First-principles data

* LiNbO3-type magnesium titanium trioxide, (0001)-plane biaxial strain: +2%: AM05 hole effective mass (harmonic mean over directions) 2.180 m_e
* C5H3I2N [Fmm2, no. 42]: r²SCAN+D4 hole effective mass (harmonic mean over directions) 1.145 m_e
* PbCd2SeTe2 [P3m1, no. 156]: PBEsol hole effective mass (harmonic mean over directions) 0.440 m_e
* Rb2GeBr2I2 [I4/mmm, no. 139], (001)-plane biaxial strain: -1%: LAK hole effective mass (harmonic mean over directions) 0.180 m_e, strain energy 1.152 meV per atom, average in-plane normal stress (+ tensile, − compressive) -0.452 GPa
* SiGe [I-4, no. 82]: PBEsol hole effective mass (harmonic mean over directions) 0.147 m_e, Voigt–Reuss–Hill shear modulus 55.85 GPa, Hill Young's modulus EH 136.5 GPa, elastic stiffness constant C11 146.9 GPa, elastic stiffness constant C12 44.52 GPa
* SrAuO2 [C2/m, no. 12], uniaxial [010] strain of -0.5%: MS-B86bl (remark: doubtful) hole effective mass (harmonic mean over directions) 1.534 m_e
* BaLi4Se3 [Cmcm, no. 63]: optPBE-vdW hole effective mass (harmonic mean over directions) 0.710 m_e
* CoAg3C6N6 [P-31m]: r2SCAN (remark: doubtful: two programs disagree under PBEsol) hole effective mass (harmonic mean over directions) 1.155 m_e
* PbAg2GeO4 [I222, no. 23], external pressure of 8 GPa: vdW-DF-C09 hole effective mass (harmonic mean over directions) 0.807 m_e
* Cs2NaLi2Br5 [P1, no. 1], uniaxial [100] strain of +1.5%: r2SCAN (remark: doubtful: the cell's symmetry or starting geometry may have kept it from a lower structure) hole effective mass (harmonic mean over directions) 1.968 m_e
* C6H5I2N [P212121, no. 19], (010)-plane biaxial strain: +2%: PBEsol+D3 hole effective mass (harmonic mean over directions) 3.940 m_e
* BaHfSb2O8 [C2/m, no. 12], (001)-plane biaxial strain: +0.75%: r2SCAN (remark: doubtful) hole effective mass (harmonic mean over directions) 3.549 m_e
* Mg2LaZnAs3 [P63/mmc, no. 194], cell parameters taken from Mg2LaZnP3: v2-sregTM hole effective mass (harmonic mean over directions) 0.225 m_e
* Ga2AlP3 [Cm], at 2 GPa: PBEsol hole effective mass (harmonic mean over directions) 0.316 m_e
* Mg5HgS4Te2 [P3m1, no. 156]: TASK hole effective mass (harmonic mean over directions) 0.572 m_e
* C8H5ClN4 [P-1], +0.5% biaxial strain in the (001) plane: r2SCAN hole effective mass (harmonic mean over directions) 2.120 m_e